Simulation summary

ωB97X-D3(BJ) gives the gas-phase silylation reaction AlF3 + SiH2Cl2 → Al(SiHCl2)F2 + HF a Al-Si distance (new bond in the first product) of 2.42 Å, a Al-Si Mayer bond order (new bond in the first product) of 0.89, a Hirshfeld charge on the Al in the first product of 0.64 e, a H-F distance (new bond in the second product) of 0.93 Å and a H-F Mayer bond order (new bond in the second product) of 0.97.

PBE0-D3(BJ) gives gaseous Al(SiCl3)Cl2 a Al-Si distance (centre to ligand) of 2.432 Å, a Al-Cl distance (centre to ligand) of 2.077 Å, an intrinsic atomic orbital charge on the central Al of 0.79 e and a Bader charge on the central Al of 2.24 e.

ωB97X-D3(BJ) predicts that gaseous Al(SiH3)2⁺ (singlet, cation of: bis(silyl)aluminium) has a Al-Si distance (center to ligand) of 2.446 Å and a Si-Al-Si angle of 180 degrees.

ωB97X-D3(BJ) gives Al(N(CH3)2)3 + SiH4 → Al(N(CH3)2)2(SiH3) + HN(CH3)2 (silylation, gas phase) a Al-Si distance (new bond in the first product) of 2.43 Å, a Al-Si Mayer bond order (new bond in the first product) of 0.93, a Hirshfeld charge on the Al in the first product of 0.47 e, a H-N distance (new bond in the second product) of 1.01 Å and a H-N Mayer bond order (new bond in the second product) of 0.98.

ωB97X-D3(BJ) predicts that gaseous Al(SiMe3)Cl2 (name: dichloro(trimethylsilyl)aluminium) has a Al-Si distance of 2.427 Å, a Al-Cl distance (center to ligand) of 2.099 Å, a Cl-Al-Cl angle of 115 degrees, a smallest Cl-Al-Si angle of 122 degrees and a largest Cl-Al-Si angle of 123 degrees.

ωB97X-D3(BJ) predicts that the gas-phase silylation reaction AlH(CH3)2 + Si2H6 → Al(SiH3)(CH3)2 + SiH4 has a Al-Si distance (new bond in the first product) of 2.45 Å, a Al-Si Mayer bond order (new bond in the first product) of 0.90, a Hirshfeld charge on the Al in the first product of 0.51 e, a Si-H distance (new bond in the second product) of 1.48 Å, a Si-H Mayer bond order (new bond in the second product) of 0.96 and a Hirshfeld charge on the Si in the second product of 0.29 e.